According to RPBE//r²SCAN+rVV10, the reaction Hf* + MoF6(g) → [1 Mo in Hf's place, with 2 F adsorbed]* + HfF4(g) at a top Hf atom (originally bonded to 5 O) on adsorbate-free amorphous HfO2 (1.19 nm² cell) (remark: not checked against measurements; one patch of a glass that a learned potential made) has a ΔE_conv of -3.56 eV.
According to PBEsol, Cl in place of O in a stack of (010) monoclinic HfO2 between (110) W electrodes (1.9 Å from the electrode's outer plane at interface 1, at a site bonded to 1 Hf + 2 W, 9.4×10¹³ per cm²) (remark: one site in one model; includes another atom's leaving its site; only its sign was checked against measurements) has a ΔSBH for electrons (positive = increase in effective work function) of 0.04 eV.
According to ωB97M-V//ωB97X-D3(BJ), gas-phase elimination of an atomic chlorine anion from SnClI⁻ to leave SnI (remark: not checked against measurements) has a dissociation energy at 0 K of 2.01 eV.
According to HSE06 on r²SCAN geometries, a Zn atom (bonded to 4 O at 1.87 to 2.10 Å) in amorphous InGaZnO4 quenched at 3 K/ps (defect-free, quenched sample 1) (remark: such values missed their lab check; a learned potential made the glass) has a ⁶⁷Zn quadrupole coupling C_Q (eQV_zz/h) of 24.6 MHz.